We ran DFT-r2SCAN on V6RhSi (space group Pm-3) and found that its density of states within about 0.2 eV of the Fermi energy is 1.126 states/eV per atom.
We ran DFT-r2SCAN on Sr2RhGaN (space group P4/mmm) and found that its density of states within about 0.2 eV of the Fermi energy is 0.588 states/eV per atom, its intraband plasma frequency ωp (isotropic average) is 5.105 eV, its Drude plasma frequency for light polarized in the basal plane is 4.476 eV, its unscreened plasma frequency along c is 6.174 eV, its product of resistivity and electron mean free path, averaged over directions is 11.92 10⁻¹⁶ Ω m² and its ρ0λ within the basal plane is 14.87 10⁻¹⁶ Ω m².
When Mo2Sn3Ge (space group Fmm2) is calculated with BEEF-vdW, the density of states within about 0.2 eV of the Fermi energy is 0.455 states/eV per atom.
We ran DFT (LDA) on BiTe (space group Fm-3m) and found that its density of states within about 0.2 eV of the Fermi energy is 0.772 states/eV per atom and its mean magnitude of the group velocity on the Fermi surface is 12.24 10⁵ m/s.
When alpha′-Ag3In (space group Pm-3m) (under uniaxial strain of -1% in the [111] direction) is calculated with DFT-PBEsol, the density of states within about 0.2 eV of the Fermi energy is 0.295 states/eV per atom and the mean magnitude of the group velocity on the Fermi surface is 12.21 10⁵ m/s.
When MgYAu2Cd2 (space group P-3m1) is calculated with HSE12s, the density of states within about 0.2 eV of the Fermi energy is 0.416 states/eV per atom.
We ran DFT-PBEsol on CaMgSb (space group I4/mmm) and found that its density of states within about 0.2 eV of the Fermi energy is 0.256 states/eV per atom, its Hill-averaged shear modulus GH is 30.57 GPa, its E_VRH is 75.08 GPa, its elastic constant C11 is 85.32 GPa, its elastic constant C12 is 38.54 GPa and its elastic constant C13 is 17.20 GPa.
We ran DFT-HSE06 on Y2Cu2In (space group Immm) and found that its density of states within about 0.2 eV of the Fermi energy is 0.561 states/eV per atom.
We ran GAM on TiRu3 (space group Pm-3m) and found that its density of states within about 0.2 eV of the Fermi energy is 1.307 states/eV per atom and its mean magnitude of the group velocity on the Fermi surface is 3.903 10⁵ m/s.
We ran WC on BaAgAl (space group P4/nmm) (on the lattice of BaAgSn) and found that its density of states within about 0.2 eV of the Fermi energy is 0.967 states/eV per atom.
We ran r2SCAN+rVV10 on Y2NiAg (space group Amm2) (under +6.75% shear between [001] and [100]) and found that its density of states within about 0.2 eV of the Fermi energy is 0.626 states/eV per atom, its mean magnitude of the group velocity on the Fermi surface is 4.118 10⁵ m/s, its ΔE vs. the undeformed cell is 8.373 meV per atom and its shear stress τ is 1.843 GPa.
When hexagonal zirconium monophosphide is calculated with MS-B86bl, the density of states within about 0.2 eV of the Fermi energy is 0.285 states/eV per atom.
When NbAu2Ag (space group P4/mmm) is calculated with DFT (LDA), the density of states within about 0.2 eV of the Fermi energy is 0.599 states/eV per atom and the mean magnitude of the group velocity on the Fermi surface is 5.531 10⁵ m/s.
When Ti5MoCo4 (space group P4/mmm) (+1.5% biaxial strain in (110), no Poisson relaxation) is calculated with DFT-PBEsol, the density of states within about 0.2 eV of the Fermi energy is 1.053 states/eV per atom, the ΔE vs. the undeformed cell is 7.692 meV per atom and the average in-plane stress (tensile positive) is 5.897 GPa.
When Ni2Cu3 (space group R-3m) is calculated with rev-vdW-DF2, the density of states within about 0.2 eV of the Fermi energy is 0.660 states/eV per atom, the spin polarization near the Fermi level is -11.71 % and the largest single-site spin moment (m_max) is 0.148 μB.
When PbGe (space group Pmma) (on the lattice of SnGe) is calculated with DFT-PBEsol, the density of states within about 0.2 eV of the Fermi energy is 0.223 states/eV per atom and the mean magnitude of the group velocity on the Fermi surface is 5.187 10⁵ m/s.
When Gd3ScO (space group Pm-3m) (under 6 GPa pressure) is calculated with PBEsol+SOC (remark: not the ground state), the density of states within about 0.2 eV of the Fermi energy is 0.901 states/eV per atom, the largest single-site spin moment (m_max) is 6.800 μB and the largest orbital moment magnitude on any atom is 0.046 μB.
When Ti4NiAg (space group P4/mmm) is calculated with vdW-DF3-opt2, the density of states within about 0.2 eV of the Fermi energy is 0.700 states/eV per atom.
When Y2Cu2Zn (space group Immm) (keeping the Y2Pt2Zn lattice) is calculated with DFT (LDA), the density of states within about 0.2 eV of the Fermi energy is 0.846 states/eV per atom.
When trigonal BaSi2 (space group P-3m1) (-0.75% biaxial strain in the (0001) plane) is calculated with WC, the density of states within about 0.2 eV of the Fermi energy is 0.323 states/eV per atom and the mean magnitude of the group velocity on the Fermi surface is 5.690 10⁵ m/s.
When Sc4Se3S (space group Pm-3m) is calculated with DFT (LDA) (remark: doubtful: the k-mesh, or the interpolation on it, may be too coarse), the density of states within about 0.2 eV of the Fermi energy is 0.535 states/eV per atom.
We ran HSEsol+SOC on Pt3Cd (space group Cmmm) and found that its density of states within about 0.2 eV of the Fermi energy is 0.547 states/eV per atom and its mean magnitude of the group velocity on the Fermi surface is 5.529 10⁵ m/s.
When In4GaSb3As2 (space group R3m) is calculated with N12, the density of states within about 0.2 eV of the Fermi energy is 0.040 states/eV per atom.
When rock-salt ZrN (space group Fm-3m) (+6.75% shear strain between [001] and [110]) is calculated with DFT-PBEsol, the density of states within about 0.2 eV of the Fermi energy is 0.312 states/eV per atom, the mean magnitude of the group velocity on the Fermi surface is 10.25 10⁵ m/s and the shear stress τ is 8.132 GPa.
When Ca2LuS3 (space group P-3m1) is calculated with DFT-HSE06, the density of states within about 0.2 eV of the Fermi energy is 0.194 states/eV per atom.
We ran DFT-PBEsol on V3Mo3Ge2Si (space group P-62m) and found that its density of states within about 0.2 eV of the Fermi energy is 0.540 states/eV per atom, its Hill-averaged shear modulus GH is 90.23 GPa, its E_VRH is 237.8 GPa, its elastic constant C11 is 354.4 GPa, its elastic constant C12 is 182.1 GPa and its elastic constant C13 is 151.4 GPa.
As measured, unstrained MnPd (CuAuI type, P4/mmm) has an ordered moment of 4.4 μB (for Mn, 298 K, neutron diffraction). We ran rVV10 on B2 MnPd (under +1.8% shear between [110] and [001]) (remark: not the ground state) and found that its density of states within about 0.2 eV of the Fermi energy is 0.603 states/eV per atom, its spin polarization near the Fermi level is -55.21 %, its largest single-site spin moment (m_max) is 3.893 μB, its ΔE vs. the undeformed cell is 1.263 meV per atom and its shear stress τ is 1.421 GPa.
We ran r2SCAN+SOC on CaScCu2Sn2 (space group P-3m1) and found that its density of states within about 0.2 eV of the Fermi energy is 0.407 states/eV per atom.
When Ru3AgNi2 (space group P3m1) is calculated with WC, the density of states within about 0.2 eV of the Fermi energy is 1.104 states/eV per atom, the spin polarization near the Fermi level is -32.52 % and the largest single-site spin moment (m_max) is 0.393 μB.
When Zr2ZnGa (space group P4/mmm) is calculated with DFT (LDA), the density of states within about 0.2 eV of the Fermi energy is 0.793 states/eV per atom and the mean magnitude of the group velocity on the Fermi surface is 3.386 10⁵ m/s.
When Y3RuAl3Sn2 (space group P-62m) is calculated with DFT-r2SCAN, the density of states within about 0.2 eV of the Fermi energy is 0.295 states/eV per atom.
When PtNiGeSi (space group Pmm2) (under 5 GPa pressure) is calculated with SOGGA, the density of states within about 0.2 eV of the Fermi energy is 0.244 states/eV per atom and the mean magnitude of the group velocity on the Fermi surface is 6.314 10⁵ m/s.